Computed values

Formula & Space group & Case & Method & Remark & Result \\
\hline
Mo4V3Ta & Pmmm, no. 47 & - & MS0 & - & formation energy -0.15 eV per atom \\
Sr3CoO6 & C2/m & - & DFT-r2SCAN & - & lowest optical phonon at the zone centre (negative if imaginary) 69.71 cm⁻¹ \\
RbSiH2 & C2, no. 5 & -1% biaxial strain in the (100) plane & DFT-r2SCAN & - & static dielectric constant 5.4 \\
NbCuF6 & Fm-3m, no. 225 & - & SCAN+rVV10 & - & formation energy -2.80 eV per atom \\
BaAg4As2 & R-3m & - & DFT-PBEsol & without LO-TO splitting & highest zone-center phonon frequency 163 cm⁻¹ \\
Mg4K2Cs2Sb3As & I4mm, no. 107 & - & DFT-PBEsol & - & mean electron effective mass 0.15 electron masses \\
Hf2FeLiO6 & R3, no. 146 & on the lattice of LiFeTi2O6 & PBEsol+DMFT & - & largest lasting moment of a d shell in the paramagnet 4.652 μB; largest instantaneous moment of a d shell 4.685 μB \\
Bi2RbCsS4 & C2, no. 5 & +3.6% shear strain between [100] and [010] & DFT-r2SCAN & without LO-TO splitting & highest zone-center phonon frequency 306 cm⁻¹ \\
NiCuHf2 & Amm2, no. 38 & on the lattice of Hf2PtNi & DFT-PBEsol & - & density of states within about 0.2 eV of the Fermi level 1.044 states/eV per atom; mean Fermi velocity 2.196 10⁵ m/s; Drude plasma energy (mean over directions) 2.724 eV; resistivity times mean free path, ρλ (mean over directions) 17.24 10⁻¹⁶ Ω m² \\
TiSiO4 & P2/c, no. 13 & - & WC & - & hole mass (harmonic mean over directions) 1.679 m_e \\
In2YLa5N2 & I4/mmm, no. 139 & - & DFT-HSE06 & - & formation energy -1.00 eV per atom \\
Mg3CaC6 & Pm, no. 6 & - & PBEsol+D3(BJ) & doubtful: it includes the strain energy of another functional's geometry & energy of mixing from Mg2C3 and Ca2C3 in the Pnnm structure 18.98 meV/atom \\